| Compound | Symmetry | System | Method | Remark | Result |
|---|---|---|---|---|---|
| KVTeO4 | P63 | - | r2SCAN | - | net magnetization 0.28 Bohr magnetons per atom |
| Al1 Ni2 Si1 | P4/mmm, no. 123 | - | MACE-MPA-0 (machine-learned potential) | - | G_Hill 44.10 GPa; isotropic Young's modulus in the Voigt–Reuss–Hill (VRH) scheme 122.4 GPa; elastic stiffness constant C11 285.8 GPa; elastic stiffness constant C12 90.68 GPa; elastic stiffness constant C13 174.4 GPa; elastic stiffness constant C33 185.4 GPa |
| HfSi2C3 | P3m1 | - | PET-OMAD-S (machine-learned potential) | doubtful: it includes the strain energy of another functional's geometry | formation energy per atom 0.38 eV atom⁻¹ |
| In2 Te4 Zn1 | I-4, no. 82 | - | LDA | - | lowest q = 0 optical phonon frequency ν_opt (minus sign if imaginary) 50.14 1/cm |
| Mg1 S8 Zn7 | P3m1, no. 156 | +2% (0001) biaxial strain | HSE06@PBE | - | calculated minimum vertical band gap 3.139 eV |
| Cs1 P2 S6 Tl1 | Imm2, no. 44 | - | PET-OMat-S+D3(BJ) (machine-learned potential) | - | average volume per atom 26.9 Å³/atom |
| Ge1 Pt2 Si1 | Pmn2_1, no. 31 | -1% (010) biaxial strain | SevenNet-l3i5 (machine-learned potential) | - | average volume per atom 16.1 Å³/atom |
| S1 Se3 V2 | P3m1, no. 156 | - | PBE+D3(BJ) | - | average volume per atom 18.5 Å³/atom |
| Ge1 O8 Si1 Sn2 | Cmmm, no. 65 | +2.4% axial strain in the [001] direction | PBEsol | - | lowest q = 0 optical phonon frequency ν_opt (minus sign if imaginary) 118.3 1/cm |
| Si1 Sn1 | P3m1, no. 156 | - | PBE | - | DOS near EF (about ±0.4 eV) 0.106 states/eV per atom |
| Ni1 Ru1 | Pm-3m, no. 221 | - | PET-OMat-S (machine-learned potential) | - | average volume per atom 12.3 Å³/atom |
| Ga2 In2 P3 Sb1 | Amm2, no. 38 | -2.4% axial strain in the [100] direction | MACE-MPA-0 (machine-learned potential) | - | total energy per atom referenced to zero strain 3.651 meV atom⁻¹; uniaxial normal stress (compression negative) -1.889 GPa |